DFT results

LDA run on orthorhombic ordered Ge0.75Si0.25 [Pmma] finished: lowest optical-branch frequency at the BZ center (negative for an imaginary mode) = 73.41 cm⁻¹
HSE06 run on tetragonal Nb1 O6 Pb2 Ti1 [P4/mmm], (001)-plane biaxial strain: +2%, cell clamped out of plane finished: lowest optical-branch frequency at the BZ center (negative for an imaginary mode) = -69.88 cm⁻¹
PBEsol run on trigonal Cr1 Cu2 O2 [P-3m1] (remark: not the ground state) finished: lowest optical-branch frequency at the BZ center (negative for an imaginary mode) = 76.43 cm⁻¹
PBEsol run on hexagonal In2 Ir1 Mg4 Ni1 [P-6m2] finished: lowest optical-branch frequency at the BZ center (negative for an imaginary mode) = 65.50 cm⁻¹
r²SCAN run on hexagonal C1 Sb1 Zr2 [P6_3/mmc] finished: lowest optical-branch frequency at the BZ center (negative for an imaginary mode) = 79.46 cm⁻¹
HSE06 run on A15 vanadium-gallium [Pm-3n] finished: lowest optical-branch frequency at the BZ center (negative for an imaginary mode) = -152.3 cm⁻¹
MACE-MPA-0+D3(BJ) (machine-learned potential) run on C2MgN2S2 [P21/c], on the lattice of C2HgN2S2 finished: lowest optical-branch frequency at the BZ center (negative for an imaginary mode) = -25.71 cm⁻¹
HSE06 run on rhombohedral Bi1 Ga1 Mg2 O6 [R3] finished: lowest optical-branch frequency at the BZ center (negative for an imaginary mode) = 181.5 cm⁻¹
PBEsol run on tetragonal Ga1 Nb1 Sc1 [P4/nmm] finished: lowest optical-branch frequency at the BZ center (negative for an imaginary mode) = 107.4 cm⁻¹
r²SCAN run on orthorhombic I3 K1 Sr1 [Cmcm], at a pressure of 8 GPa finished: lowest optical-branch frequency at the BZ center (negative for an imaginary mode) = 34.80 cm⁻¹, average high-frequency dielectric constant = 4.236, directionally averaged long-wavelength refractive index = 2.058
PBEsol run on cubic BaSiF6 (barium fluosilicate) [Fm-3m], (001) biaxial strain, ε = +4.5% finished: lowest optical-branch frequency at the BZ center (negative for an imaginary mode) = 45.50 cm⁻¹, average high-frequency dielectric constant = 1.774, directionally averaged long-wavelength refractive index = 1.332, optical birefringence (extraordinary minus ordinary) = 0.012
MACE-MPA-0 (machine-learned potential) run on FeMo2Mn [F-43m] finished: lowest optical-branch frequency at the BZ center (negative for an imaginary mode) = 195.8 cm⁻¹
LDA run on cubic Cu5 Sc1 [F-43m] finished: lowest optical-branch frequency at the BZ center (negative for an imaginary mode) = 96.43 cm⁻¹
MACE-MPA-0 (machine-learned potential) run on cubic Pd1 Ta3 [Pm-3n] finished: lowest optical-branch frequency at the BZ center (negative for an imaginary mode) = 79.26 cm⁻¹
PBEsol run on monoclinic Ba2 Se5 Si1 [Cm] finished: lowest optical-branch frequency at the BZ center (negative for an imaginary mode) = 35.86 cm⁻¹
PET-OMAD-S (machine-learned potential) run on rhombohedral ordered In0.8Ga0.2P0.6Sb0.4 [R3m], (11-20) biaxial strain, ε = +1.6% finished: lowest optical-branch frequency at the BZ center (negative for an imaginary mode) = 19.27 cm⁻¹
PBEsol run on orthorhombic InNbO4 (indium orthoniobate) [Pnc2], (001) biaxial strain, ε = -2.4% finished: lowest optical-branch frequency at the BZ center (negative for an imaginary mode) = 124.5 cm⁻¹, average high-frequency dielectric constant = 5.264, directionally averaged long-wavelength refractive index = 2.294
PBEsol run on hexagonal Al1 Ga1 Zn3 [P6_3mc] finished: lowest optical-branch frequency at the BZ center (negative for an imaginary mode) = 23.16 cm⁻¹, basal-plane ρ_e-ph at room temperature = 8.834 uOhm cm, e-ph resistivity at room temperature (I ∥ c) = 6.734 uOhm cm, electron-phonon interaction constant lambda = 0.595, electronic MFP λ_e (T = 300 K) = 10.31 nm
PBEsol run on RbAuTe [P63/mmc] finished: lowest optical-branch frequency at the BZ center (negative for an imaginary mode) = 28.96 cm⁻¹
r²SCAN run on InAl4PAs4 [R3m], +2% biaxial strain in the (0001) plane finished: lowest optical-branch frequency at the BZ center (negative for an imaginary mode) = 45.33 cm⁻¹, directionally averaged lattice thermal conductivity κ_L at room temperature = 24.39 W/mK, κ_L (⊥ c, 300 K) = 31.59 W/mK, average κ_L at room temperature (isotopically pure) = 24.41 W/mK
r²SCAN run on pyrite-type SiN2, (001) biaxial strain, ε = +2.4% finished: lowest optical-branch frequency at the BZ center (negative for an imaginary mode) = 395.2 cm⁻¹, average high-frequency dielectric constant = 5.325, directionally averaged long-wavelength refractive index = 2.308
PET-OMat-S+D3(BJ) (machine-learned potential) run on triclinic C2 I1 N1 O1 [P-1] finished: lowest optical-branch frequency at the BZ center (negative for an imaginary mode) = 51.23 cm⁻¹
PBEsol run on In3GaAs3Sb [Pm] finished: lowest optical-branch frequency at the BZ center (negative for an imaginary mode) = 30.98 cm⁻¹
HSE06 run on Zr2PdAl3 [R-3m], -1.5% uniaxial strain along [1-100] finished: lowest optical-branch frequency at the BZ center (negative for an imaginary mode) = 120.8 cm⁻¹
PBEsol run on rhombohedral Co3 Cu1 Ta2 [R-3m], shear strain of +4.5% between the [0001] and [1-100] directions finished: lowest optical-branch frequency at the BZ center (negative for an imaginary mode) = -86.22 cm⁻¹
PBEsol run on paramontroseite VO2 [Pnma], -1.2% biaxial strain in the (010) plane finished: lowest optical-branch frequency at the BZ center (negative for an imaginary mode) = 41.83 cm⁻¹
PBEsol run on AuAg2 [C2/m], -1.5% biaxial strain in the (001) plane finished: lowest optical-branch frequency at the BZ center (negative for an imaginary mode) = 51.17 cm⁻¹
LDA run on orthorhombic Cu2 S3 Si1 [Imm2] finished: lowest optical-branch frequency at the BZ center (negative for an imaginary mode) = 75.41 cm⁻¹
PET-OMat-S (machine-learned potential) run on rhombohedral ordered Hg0.8Zn0.2Se0.4Te0.6 [R3m] finished: lowest optical-branch frequency at the BZ center (negative for an imaginary mode) = 17.36 cm⁻¹
PET-OMat-S (machine-learned potential) run on orthorhombic N1 Ni1 Ti3 [Cmcm] finished: lowest optical-branch frequency at the BZ center (negative for an imaginary mode) = 127.0 cm⁻¹
r²SCAN run on CoNi7 [Fm-3m] finished: lowest optical-branch frequency at the BZ center (negative for an imaginary mode) = 148.3 cm⁻¹
PBEsol run on tetragonal B1 Cu1 In1 Rh2 [P4/mmm] finished: lowest optical-branch frequency at the BZ center (negative for an imaginary mode) = 58.85 cm⁻¹